{"formula": "orthorhombic Sr3Al2Ge2", "sg": "Immm", "xc": "PET-OMat-S (machine-learned potential)", "formation energy [eV/atom]": -0.51}
{"formula": "orthorhombic ordered Rb2AgP0.5As0.5", "sg": "Amm2", "xc": "r2SCAN", "formation energy [eV/atom]": -0.44}
{"formula": "orthorhombic NbCoSi", "sg": "Pnma", "xc": "TM", "remark": "doubtful: it includes the strain energy of another functional's geometry", "formation energy [eV/atom]": -0.85}
{"formula": "orthorhombic CaPbSn2O6", "sg": "Amm2", "xc": "rSCAN", "remark": "doubtful: it includes the strain energy of another functional's geometry", "formation energy [eV/atom]": -1.99}
{"formula": "rhombohedral CoO8Cl2", "sg": "R-3", "case": "ultrathin sheet, 1 layer", "xc": "rVV10", "formation energy [eV/atom]": -0.04}
{"formula": "tetragonal Rb2WClBr5", "sg": "I4mm", "xc": "optB88-vdW", "remark": "doubtful: it includes the strain energy of another functional's geometry", "formation energy [eV/atom]": -1.40}
{"formula": "tetragonal Hf5MoSi4", "sg": "P4/m", "xc": "PET-OMat-S (machine-learned potential)", "formation energy [eV/atom]": -0.78}
{"formula": "monoclinic Nb8Ni3Pt", "sg": "C2/m", "xc": "r2SCAN", "formation energy [eV/atom]": -0.19}
{"formula": "orthorhombic Cu2BiSbS2F4", "sg": "Amm2", "xc": "r2SCAN", "formation energy [eV/atom]": -1.41}
{"formula": "cubic IrSbTe", "sg": "P213", "xc": "r2SCAN", "formation energy [eV/atom]": -0.50}
{"formula": "rhombohedral ZrV3C4", "sg": "R-3m", "xc": "r2SCAN", "formation energy [eV/atom]": -0.62}
{"formula": "Cu3P", "sg": "P63cm", "xc": "WC", "remark": "doubtful: it includes the strain energy of another functional's geometry", "formation energy [eV/atom]": -0.05, "experiment": "formation enthalpy -129 kJ/mol (298 K, relative to white phosphorus)"}
{"formula": "monoclinic HfPdSi", "sg": "P21/m", "xc": "MACE-MPA-0 (machine-learned potential)", "formation energy [eV/atom]": -0.94}
{"formula": "orthorhombic HfNAt", "sg": "Pmmn", "case": "ultrathin sheet, 1 layer", "xc": "rev-vdW-DF2", "remark": "doubtful: it includes the strain energy of another functional's geometry", "formation energy [eV/atom]": -1.58}
{"formula": "PtNb2Se6", "sg": "C2/m", "case": "sheet, 1 layer", "xc": "BEEF-vdW", "remark": "doubtful: it includes the strain energy of another functional's geometry", "formation energy [eV/atom]": -0.62}
{"formula": "tetragonal Ni5Cu4", "sg": "I4/mmm", "xc": "BEEF-vdW", "remark": "doubtful: it includes the strain energy of another functional's geometry", "formation energy [eV/atom]": 0.06}